DFT results

Within WC, Mg6Bi2N in Fm-3m is found to have a mean density of states in a window of roughly ±0.4 eV centred on EF of 0.343 states/eV per atom. The (100) surface of SrAg2Al2 in I4/mmm (4.3 Å film) was studied in LDA, where its work function Φ equals 3.57 eV. Within PBEsol, Al8Si(101) in I4/mmm (10.8 Å film) is found to have a surface energy of 1.11 J m⁻². Within HSE06, ScSbSe(110) in P4/nmm (13.4 Å film) is found to have a calculated energy gap of 0.00 eV. Within PBEsol, the (100) surface of Sc2Se2Te in Immm (5.9 Å film) is found to have an electron affinity χ of 4.52 eV. A neutral interstitial H atom in Sr4HfO6 in R-3c (44-atom cell) was studied in r2SCAN+D3(BJ) (remark: doubtful), where its cell spin magnetic moment equals 0.987 μ_B. MnFePtNi9 in Amm2 was studied in r2SCAN, where its mass density equals 10.17 g cm⁻³, its mean NN distance equals 2.482 Å, its a equals 3.554 Å, its length of lattice vector b equals 5.052 Å, its lattice parameter c equals 15.17 Å and its average bond length from Fe to its 12 closest atoms equals 2.498 Å. Within r2SCAN, a neutral N vacancy defect (site 3 of 3) in HfZr2N3 in P-6m2 (48-atom cell, from the pure elements) is found to have a formation energy of 3.71 eV. The (11-20) surface of ZnInPS in R3m (12.0 Å film) was studied in LDA, where its electron affinity χ equals 4.30 eV. Li2NiCu9 in P-3m1 was studied in GAM, where its volume per atom equals 12.6 A^3/atom. Within r2SCAN, Si-site Ru in SiN2 in Pa-3 (25% Ru) is found to have an a of 4.557 Å, a mean distance between the dopant and its 6 nearest neighbours of 2.015 Å and a per-atom volume change ΔV/V0 of 8.098 %. Al-site vanadium in rhombohedral perovskite BiAlO3 (7.14% V) was studied in PBEsol, where its cell spin magnetic moment equals 2 μ_B and its largest on-site spin moment equals 1.492 μ_B. Within HSE06, Y-site Lu (next to 2 Ir and 4 Te) in Y4IrTe3 in Cmmm (1 in 16) (remark: doubtful: the cells may differ in a second way, such as a distortion that only some of them made, so their differences needn't come from the stated change) is found to have a mean density of states in a window of roughly ±0.4 eV centred on EF of 0.419 states/eV per atom. A neutral interstitial Ar atom in BaH2O7Br2 in C2/c (24-atom cell, from the pure elements) was studied in PBEsol, where its formation energy equals 1.02 eV. Within r2SCAN, Mo-site vanadium in Rb2MoOBr5 in I4mm (1 in 4) is found to have a cell spin magnetic moment of 3 μ_B and a largest on-site spin moment of 0.477 μ_B. Within PBEsol, Ga4SnSb2Te in I-42m is found to have a calculated ε(lowest unoccupied) − ε(highest occupied) of 0.000 eV. Within TM, Rh substituting for Co in Mn2CoAl in F-43m (1 in 8) (remark: doubtful: the moment doesn't fit the electron count, so bands are partly filled on this k-mesh) is found to have a cell spin magnetic moment of 63.09 μ_B and a largest on-site spin moment of 3.484 μ_B. Ba2HgPSb(010) in P2_1/m (11.7 Å film) was studied in r2SCAN, where its electron affinity χ equals 2.98 eV. TaAg5Pt3 in Imm2 was studied in EAM (force field), where its B0 equals 116 GPa. A neutral Mg vacancy defect (6-fold site) in Mg2Pd in I4_1/amd (48-atom cell) was studied in r2SCAN, where its mean density of states in a window of roughly ±0.4 eV centred on EF equals 0.372 states/eV per atom. SrPtH4(001) in Immm (3.5 Å film) was studied in r2SCAN, where its electron affinity χ equals 3.89 eV. Within PBEsol+SOC, LaScIn in P4/nmm is found to have a mean density of states in a window of roughly ±0.2 eV centred on EF of 1.696 states/eV per atom. The (101) surface of SrRhGa in P4/nmm (3.7 Å film) was studied in HSE06, where its work function Φ equals 3.17 eV. Within HSE06, Zr6MnZn5 in Immm (remark: doubtful: it includes the strain energy of another functional's geometry) is found to have a formation energy from the elements of -0.15 eV/atom. Within r2SCAN, Se substituting for O in Cs3PtO4 in I4/mmm (1 in 16) is found to have an a of 6.990 Å, a lattice parameter c of 7.979 Å, a mean dopant–nearest-neighbour distance of 2.500 Å and a per-atom volume change ΔV/V0 of 7.479 %. Within PBEsol, a (101) film of Sc2O (about 12 Å thick, with Lu for the outermost Sc) is found to have a work function Φ of 3.09 eV. Within PET-OMAD-S+D3(BJ) (machine-learned potential), In4SiCS2 in I-42m is found to have a formation energy from the elements of 0.02 eV/atom. SnGe in Cm was studied in PBEsol, where its mean density of states in a window of roughly ±0.4 eV centred on EF equals 0.121 states/eV per atom. Within HSE06, Ba2SrAu3O6 in C2/m is found to have a volume per atom of 22.2 A^3/atom. Nb-site Li in cubic Laves phase NbCo2 (1 in 8) was studied in LDA, where its mean density of states in a window of roughly ±0.4 eV centred on EF equals 1.414 states/eV per atom. I-site Se in a sheet of CaTlTeI (1 in 9) was studied in SevenNet-l3i5 (machine-learned potential), where its ΔE_sub equals 1.06 eV. Within PBEsol, the (10-10) surface of 2H-CuAlO2 in P63/mmc (7.4 Å film) is found to have an E_vac − E_VBM of 4.85 eV.